{"formula": "cobalt aluminum boride (Co8Al3B)", "sg": "P422", "xc": "r²SCAN", "crystallographic density D_x [g/cm3]": 6.920, "mean nearest-neighbor separation [Å]": 2.232, "lattice constant a [Å]": 5.262, "unit cell dimension c [Å]": 4.881, "average distance from B to its 10 nearest neighbors [Å]": 2.237, "average distance from Al to its 10 nearest neighbors [Å]": 2.394}
{"formula": "intermetallic TaVMo", "sg": "Imma", "xc": "r²SCAN", "crystallographic density D_x [g/cm3]": 11.40, "mean nearest-neighbor separation [Å]": 2.709, "lattice constant a [Å]": 5.133, "unit-cell parameter b [Å]": 5.142, "unit cell dimension c [Å]": 7.236, "average distance from V to its 6 nearest neighbors [Å]": 2.566}